First-principles data

Compound, Case, Method, Remark, Result
clean (110) surface of tantalum, "C atom (in CO; bonded to O, and to 4 Ta of the surface) of the adsorbed product of the step Mo(CO)6 → Mo(CO)5* + CO*, surface coverage 0.81 nm⁻²", r²SCAN+rVV10, the product may have lower forms, C-O bond distance 1.36 angstrom; distance from C to the nearest surface Ta atom 2.03 angstrom; longest C–Ta bond length to the surface 2.45 angstrom; vertical position with respect to the top non-H surface atom prior to adsorption 1.1 angstrom
hydroxyl-terminated wurtzite ZnO(0001) with bridging OH at a surface density of 5.6 nm⁻², "C atom (bonded to O, and to O and Zn of the surface) of intact adsorbed CO, surface coverage 0.92 nm⁻²", r²SCAN+rVV10, the slab has an unscreened polarization field; a bond of the surface opens, C-O bond distance 1.26 angstrom; d(C–O_surf) 1.30 angstrom; d(C–Zn_surf) 2.08 angstrom; vertical position with respect to the top non-H surface atom prior to adsorption 0.4 angstrom
clean (111) surface of platinum, "C atom (in C12H9Co2O6; bonded to O and Co; one of 2 alike) of reacted dicobalt hexacarbonyl tert-butylacetylene (split into C12H9Co2O6 (on Pt) and H (on Pt)), surface coverage 0.94 nm⁻²", r²SCAN+rVV10, other products may be lower, C-O bond distance 1.14 angstrom; C-Co bond distance 1.73 angstrom; vertical position with respect to the top non-H surface atom prior to adsorption 3.9 angstrom
NH₂/NH-terminated β-Si₃N₄(0001) with 6.0 NH₂ nm⁻² and 6.0 NH nm⁻², "C atom (in C5CrO5; bonded to O and Cr; one of 5 alike) of the adsorbed product of the step Cr(CO)6 → Cr(CO)5* + CO, surface coverage 0.67 nm⁻²", r²SCAN+rVV10, the product may have lower forms, C-O bond distance 1.15 angstrom; C-Cr bond distance 1.89 angstrom; vertical position with respect to the top non-H surface atom prior to adsorption 2.2 angstrom
hydroxylated bixbyite In₂O₃(111) surface with 3.4 bridging OH groups per nm², "C atom (in C5H7O2; bonded to O and 2 C; one of 2 alike) of reacted acetylacetone (enol) (split into C5H7O2 (on In) and H (on O)), surface coverage 0.56 nm⁻²", r²SCAN+rVV10, other products may be lower, C-O bond distance 1.28 angstrom; shortest C–C bond length 1.40 angstrom; longest C–C bond 1.50 angstrom; vertical position with respect to the top non-H surface atom prior to adsorption 1.5 angstrom